the second transition state in the aqueous cleavage of the Ge-O bond of Ge(SiH3)3-OH (a cluster model of SiGe) by OH⁻, 3 further explicit waters, etchant at 1 mol/L, associative path; at this point: Ge-O breaks and H transfer / ωB97M-V/SMD//B3LYP-D4 / Ge-O Wiberg bond order (bond to the leaving group) 0.10 / intrinsic atomic orbital charge on the central Ge 0.33 e / intrinsic atomic orbital charge on the leaving O -0.83 e